Crystal & Case & Functional & Mean length of the stretching bonds [Å] & Cartesian force constant between the bond's two atoms (along the bond) [eV/Å²] & Share of the named motion in the band [%] \\
\hline
(101) surface of α-cristobalite SiO2 with 4.9 Q³ silanols/nm² & band of the Mo-O stretch of O bonded to Mo and Si (mixed with the Si-O stretch of O bonded to Mo and Si; one mode per cell) at the reacting site before the step O-MoCl4* + H2O + H2O → O-MoCl3(OH)* + HCl + H2O (earlier: MoCl5 binds at O-H and loses Cl as HCl), 1.6 nm² surface cell & r²SCAN+rVV10 & 1.791 & 28.7 & 54 \\